Calculated properties

According to DFT (r2SCAN), an H atom (neighbours In at 1.73 Å (which has 4 O); nearest O at 2.50 and 2.82 Å) at an O vacancy holding two H (charge 0; as two H on metals; the missing O was bonded to 1 In, 1 Ga and 1 Zn; nearest metals Zn at 2.1 Å, In at 2.1 Å, Zn at 2.7 Å, Ga at 3.0 Å and Ga at 3.1 Å) in amorphous InGaZnO₄ cooled from the melt at 3 K/ps (remark: such values missed their lab check, which had only other elements; a learned potential made the glass) has an electric quadrupole coupling constant C_Q of the ²H nucleus of 0.059 MHz and an electric field gradient asymmetry parameter of 0.02.

According to r2SCAN on r2SCAN+rVV10 geometries, one Cl2 molecule in hydrogenated amorphous silicon carbon nitride (SiCN:H) with 39 at.% H (model composition Si₃₆N₂₂C₂₈H₅₄) (at one cell's lowest site, centred 1.72 Å from the nearest atom of the undisturbed glass, closest contact Cl to N 2.32 Å) (remark: not checked against measurements; the glass is a bond-switching model; for the intact gas, which may also react with the glass) has a solution energy (relative to the free gas, negative if bound) of -0.04 eV.

According to rev-vdW-DF2//r2SCAN+rVV10, the reaction SiMe3(NMe2) → SiMe3* + NMe2* (dissociative adsorption) on clean (110) surface of Cu (1.08 nm² cell) (remark: not checked against measurements) has an adsorption energy before reaction, E(adsorbed) − E(separated) of -0.91 eV and a reaction energy from separated reactants to product of -0.72 eV.

At the hybrid DFT (HSE06) level, F on O's site next to a vacancy of O in HfO2 (space group Pca21) (in its lowest form at each charge) (remark: the supercell may bias an open shell's anisotropy; not checked against measurements) shows a Fermi level above EV at which the stable charge state changes between +1 and 0, for a hydrostatic volume change of -1.5% of 5.099 eV, a Fermi level above EV at which the stable charge state changes between +1 and 0, for a hydrostatic volume change of +1.5% of 5.070 eV, a Fermi level above EV at which the stable charge state changes between +1 and 0, with -2% biaxial strain in the (001) plane of 5.056 eV, a Fermi level above EV at which the stable charge state changes between +1 and 0, with +2% biaxial strain in the (001) plane of 5.096 eV, a (+1/0) charge transition level above the VBM at -1% strain under uniaxial stress along [100] of 5.055 eV and a (+1/0) charge transition level above the VBM at +1% strain under uniaxial stress along [100] of 5.106 eV.

According to transition-state theory on rev-vdW-DF2//r2SCAN+rVV10, the reaction Ru(dmbd)(CO)3 → Ru(dmbd)(CO)2* + CO (Ru(dmbd)(CO)3 = tricarbonyl(2,3-dimethylbutadiene)ruthenium) on Si(100)-(2×1):H with one H per dimer atom (1.18 nm² cell, gas at 10 Pa) (remark: this method missed its lab check on sticking probabilities; with estimated vibrations) has a log10 of the site-normalized net reaction rate in s⁻¹ at 150 °C, with competing channels neglected of -14.3, a log10 of the site-normalized net reaction rate in s⁻¹ at 250 °C, with competing channels neglected of -11.6, a log10 of the site-normalized net reaction rate in s⁻¹ at 350 °C, with competing channels neglected of -9.7 and a log10 of the site-normalized net reaction rate in s⁻¹ at 450 °C, with competing channels neglected of -8.3.

At the ωB97M-V//r2SCAN+rVV10 level, the reaction OH* + aniline → NHPh* + H2O on methylated amorphous SiO₂ with 2.8 × 10¹⁴ Si-CH₃/cm² and 1.4 × 10¹⁴ OH/cm² (SiOCH model) (1.45 nm² cell) (remark: r2SCAN+rVV10 missed its lab check on barriers; one patch of a glass that a learned potential made; the slab may have a lower form) shows an ETS − EIS, with the adsorbed state as initial state (IS) of 1.80 eV and a transition-state energy relative to the separated reactants of 0.82 eV.

At the CCSD(T) with measured sublimation enthalpies and rev-vdW-DF2's formation energy of the solid level, the reaction 3 Ir(CH2CHCH2)3(g) + SiH2Cl2(g) → Ir3Si(s) + 9/2 CH3CHCH2(g) + 9/2 CH2CCH2(g) + 2 HCl(g) shows a ΔH(298 K) of reaction of 2.50 eV.

According to harmonic transition-state theory on optB88-vdW//rev-vdW-DF2, the surface reaction MoOCl₄_ads → MoOCl₃_ads + Cl_ads on Mo(110) with 7.1 × 10¹⁴ cm⁻² of preadsorbed CH₃ (1.12 nm² cell) (remark: the same calculation in rev-vdW-DF2 missed its lab check on clean surfaces' barriers; the barrier may be too high, as the path starts above the reactants' lowest state; the layer rearranges into a higher form than its reference, and a lower one may exist; may be too fast, as any rise to the separated fragments isn't counted) has a log10(reaction probability per collision from the gas) at 300 °C, site blocking by the layer ignored of 0.0.